Calculated properties

[PBE0-D3(BJ)//ωB97X-D3(BJ)] gas-phase dissociative electron attachment e⁻ + SiMe(OEt) → SiMe + OEt⁻ (remark: not checked against measurements): thermochemical reaction threshold ΔE(0 K) = 2.99 eV
[B2GP-PLYP-D3(BJ)//ωB97X-D3(BJ)] electron-attachment-induced dissociation of gaseous HfO into O⁻ and a neutral hafnium atom (remark: not checked against measurements; includes a large, rough spin-orbit shift; an atom's spin-orbit lowering may be too small): thermochemical reaction threshold ΔE(0 K) = 7.11 eV
[CCSD(T)//ωB97X-D3(BJ)] gas-phase dissociative ionization e⁻ + PH2(OEt) → PH2⁺ + OEt + 2 e⁻ (remark: not checked against measurements; a structure keeps a stray imaginary mode): thermochemical reaction threshold ΔE(0 K) = 13.18 eV
[r2SCAN-D4//ωB97X-D3(BJ)] AsClBr + Br⁻ channel of DEA to gaseous AsClBr2 (remark: not checked against measurements): thermochemical reaction threshold ΔE(0 K) = -0.72 eV
[PBE0-D3(BJ)//ωB97X-D3(BJ)] the gas-phase dissociative electron attachment e⁻ + SnMe3(NCO) → SnMe3⁻ + NCO (remark: not checked against measurements): thermochemical reaction threshold ΔE(0 K) = 2.66 eV
[ωB97M-V//ωB97X-D3(BJ)] gas-phase dissociative ionization e⁻ + InCl2(OPh) → InCl2 + OPh⁺ + 2 e⁻ (remark: not checked against measurements): thermochemical reaction threshold ΔE(0 K) = 10.78 eV
[B2GP-PLYP-D3(BJ)//ωB97X-D3(BJ)] the gas-phase dissociative electron attachment e⁻ + S3 → S2 + S⁻, parent molecule: trisulfur (remark: not checked against measurements): thermochemical reaction threshold ΔE(0 K) = 0.49 eV
[CCSD(T)//ωB97X-D3(BJ)] gas-phase DEA channel PtO(OH) + e⁻ → PtO + OH⁻ (remark: not checked against measurements; some of this molecule's thresholds have a large triples correction; spin-contaminated): thermochemical reaction threshold ΔE(0 K) = 1.69 eV
[PBE0-D3(BJ)//ωB97X-D3(BJ)] gas-phase dissociative electron attachment e⁻ + B(SiMe3)Cl2 → B(SiMe3)Cl + Cl⁻ (remark: not checked against measurements): thermochemical reaction threshold ΔE(0 K) = 1.53 eV
[ωB97M-V//ωB97X-D3(BJ)] reaction WOF4(g) + e⁻ → WF4⁺(g) + O⁻(g) + e⁻ (remark: not checked against measurements; unsure, as CCSD(T) disagrees): thermochemical reaction threshold ΔE(0 K) = 14.47 eV
[CCSD(T)//ωB97X-D3(BJ)] dissociative attachment process e + CCl2Br2 → Br + CCl2Br⁻ in the gas phase (remark: not checked against measurements): thermochemical reaction threshold ΔE(0 K) = 0.07 eV
[CCSD(T)//ωB97X-D3(BJ)] OH⁻ formation from gaseous Ge(OH)2 by electron-induced ion-pair dissociation, leaving Ge(OH)⁺ (remark: not checked against measurements): thermochemical reaction threshold ΔE(0 K) = 9.66 eV
[ωB97M-V//ωB97X-D3(BJ)] gas-phase dissociative electron attachment e⁻ + AlMe(NiPr2) → Al(NiPr2) + CH3⁻ (remark: not checked against measurements): thermochemical reaction threshold ΔE(0 K) = 1.46 eV
[B2GP-PLYP-D3(BJ)//ωB97X-D3(BJ)] dissociative attachment process e + CrO2I2 → O + CrOI2⁻ in the gas phase (remark: not checked against measurements; the double hybrid and the other functionals disagree): thermochemical reaction threshold ΔE(0 K) = 3.34 eV
[CCSD(T)//ωB97X-D3(BJ)] the gas-phase dissociative ionization e⁻ + WO(OMe) → WO + OCH3⁺ (rearranged) + 2 e⁻ (remark: not checked against measurements; a ground state's spin is unsure): thermochemical reaction threshold ΔE(0 K) = 11.47 eV
[PBE0-D3(BJ)//ωB97X-D3(BJ)] dissociative ionization of gaseous CF3CHFCHF2 into CHF2CHCF3 + F⁺ + 2 e⁻ by electron impact, parent molecule: 1,1,1,2,3,3-hexafluoropropane: thermochemical reaction threshold ΔE(0 K) = 21.95 eV
[ωB97M-V//ωB97X-D3(BJ)] dissociative ionization of gaseous MoFCl into MoF + Cl⁺ + 2 e⁻ by electron impact (remark: not checked against measurements): thermochemical reaction threshold ΔE(0 K) = 17.08 eV
[CCSD(T)//ωB97X-D3(BJ)] reaction ScCl3(g) + e⁻ → ScCl2⁺(g) + Cl⁻(g) + e⁻ (remark: not checked against measurements): thermochemical reaction threshold ΔE(0 K) = 8.85 eV
[CCSD(T)//ωB97X-D3(BJ)] reaction GeCl(NH2)2(g) + e⁻ → Ge(NH2)2⁺(g) + Cl⁻(g) + e⁻ (remark: not checked against measurements): thermochemical reaction threshold ΔE(0 K) = 7.17 eV
[ωB97M-V//ωB97X-D3(BJ)] gas-phase dissociative ionization e⁻ + Nb(NtBu)Br3 → NbBr3 + NtBu⁺ (rearranged) + 2 e⁻ (remark: not checked against measurements; the double hybrid and the other functionals disagree): thermochemical reaction threshold ΔE(0 K) = 11.47 eV
[B2GP-PLYP-D3(BJ)//ωB97X-D3(BJ)] dissociative ionization of gaseous Mg(OAc)2 to Mg(OAc)⁺ + OAc + 2e⁻ by electron impact (remark: not checked against measurements): thermochemical reaction threshold ΔE(0 K) = 12.30 eV
[PBE0-D3(BJ)//ωB97X-D3(BJ)] reaction MoCl3I(g) + e⁻ → MoCl2I⁺(g) + Cl⁻(g) + e⁻ (remark: not checked against measurements): thermochemical reaction threshold ΔE(0 K) = 8.63 eV
[ωB97M-V//ωB97X-D3(BJ)] dissociative ionization of gaseous SiHClI2 into SiClI2 + H⁺ + 2 e⁻ by electron impact (remark: not checked against measurements): thermochemical reaction threshold ΔE(0 K) = 17.11 eV
[ωB97M-V//ωB97X-D3(BJ)] CF3OCF2 + H⁻ channel of DEA to gaseous CF3OCHF2, parent molecule: difluoromethyl trifluoromethyl ether (remark: not checked against measurements): thermochemical reaction threshold ΔE(0 K) = 3.69 eV
[r2SCAN-D4//ωB97X-D3(BJ)] the gas-phase dissociative electron attachment e⁻ + SiCl3(OiPr) → SiCl3⁻ + OiPr (remark: not checked against measurements): thermochemical reaction threshold ΔE(0 K) = 2.08 eV
[PBE0-D3(BJ)//ωB97X-D3(BJ)] GeH2(OH) + H⁻ channel of DEA to gaseous GeH3(OH) (remark: not checked against measurements): thermochemical reaction threshold ΔE(0 K) = 2.79 eV
[r2SCAN-D4//ωB97X-D3(BJ)] gas-phase ion-pair formation e⁻ + PH2Me → PH2⁻ + CH3⁺ + e⁻ (remark: not checked against measurements): thermochemical reaction threshold ΔE(0 K) = 11.77 eV
[B2GP-PLYP-D3(BJ)//ωB97X-D3(BJ)] the gas-phase ion-pair formation e⁻ + InF2I → InFI⁺ + F⁻ + e⁻ (remark: not checked against measurements): thermochemical reaction threshold ΔE(0 K) = 9.01 eV
[B2GP-PLYP-D3(BJ)//ωB97X-D3(BJ)] reaction TaCl4(g) + e⁻ → TaCl3⁺(g) + Cl⁻(g) + e⁻ (remark: not checked against measurements): thermochemical reaction threshold ΔE(0 K) = 8.38 eV
[B2GP-PLYP-D3(BJ)//ωB97X-D3(BJ)] gas-phase dissociative electron attachment e⁻ + AsMe2(SMe) → AsMe(SMe) + CH3⁻ (remark: not checked against measurements): thermochemical reaction threshold ΔE(0 K) = 2.55 eV
[r2SCAN-D4//ωB97X-D3(BJ)] dissociative attachment process e + Nb(O)H2 → H + Nb(O)H⁻ in the gas phase (remark: not checked against measurements; a ground state's spin is unsure): thermochemical reaction threshold ΔE(0 K) = 1.77 eV
[ωB97M-V//ωB97X-D3(BJ)] gas-phase dissociative ionization e⁻ + YCl3(NHMe2) → YCl2(NHMe2) + Cl⁺ + 2 e⁻ (remark: not checked against measurements): thermochemical reaction threshold ΔE(0 K) = 18.78 eV